DFT-r2SCAN predicts that ScRh6Ir in P4/mmm has a reflectance at 450 nm of 69 %, a reflectance at 550 nm of 76 %, a reflectance at 633 nm of 77 % and a reflectance at 650 nm of 76 %.

DFT-r2SCAN predicts that orthorhombic Ga₃Sn in Cmcm, no. 63 has a reflectance at 450 nm of 88 %, a reflectance at 550 nm of 84 %, a reflectance at 633 nm of 86 % and a reflectance at 650 nm of 86 %.

DFT-r2SCAN predicts that rhombohedral Ni₂Cu₃ in R3̄m, no. 166 has a reflectance at 450 nm of 58 %, a reflectance at 550 nm of 63 %, a reflectance at 633 nm of 67 % and a reflectance at 650 nm of 67 %.

DFT-r2SCAN gives monoclinic SrMg₉Pd₃ in C2/m, no. 12 a reflectance at 450 nm of 62 %, a reflectance at 550 nm of 76 %, a reflectance at 633 nm of 81 % and a reflectance at 650 nm of 81 %.

DFT-r2SCAN predicts that orthorhombic SrIn₂Sn₆ in Cmmm, no. 65 has a reflectance at 450 nm of 77 %, a reflectance at 550 nm of 79 %, a reflectance at 633 nm of 78 % and a reflectance at 650 nm of 78 %.

DFT-r2SCAN predicts that tetragonal Cu₂Au₄Al in I4/mmm, no. 139 has a reflectance at 450 nm of 54 %, a reflectance at 550 nm of 62 %, a reflectance at 633 nm of 71 % and a reflectance at 650 nm of 73 %.

DFT-r2SCAN predicts that orthorhombic V₄Mn₃Co in Pmmm, no. 47 has a reflectance at 450 nm of 53 %, a reflectance at 550 nm of 52 %, a reflectance at 633 nm of 52 % and a reflectance at 650 nm of 52 %.

DFT-r2SCAN gives LaRhPtGa2 in P4/nmm a reflectance at 450 nm of 54 %, a reflectance at 550 nm of 51 %, a reflectance at 633 nm of 47 % and a reflectance at 650 nm of 49 %.

DFT-r2SCAN predicts that rhombohedral IrPd₂Sn₄ in R3̄m, no. 166 has a reflectance at 450 nm of 58 %, a reflectance at 550 nm of 57 %, a reflectance at 633 nm of 52 % and a reflectance at 650 nm of 52 %.

DFT-r2SCAN gives tetragonal ScTi₂GaN in P4/mmm, no. 123 a reflectance at 450 nm of 54 %, a reflectance at 550 nm of 52 %, a reflectance at 633 nm of 49 % and a reflectance at 650 nm of 49 %.

DFT-r2SCAN predicts that Sc3PdAl3Sn2 in P-62m has a reflectance at 450 nm of 44 %, a reflectance at 550 nm of 48 %, a reflectance at 633 nm of 56 % and a reflectance at 650 nm of 55 %.

r2SCAN+rVV10 gives tetragonal Hg₂AuInS₄ in I4̄2m, no. 121 a reflectance at 450 nm of 25 %, a reflectance at 550 nm of 29 %, a reflectance at 633 nm of 28 % and a reflectance at 650 nm of 27 %.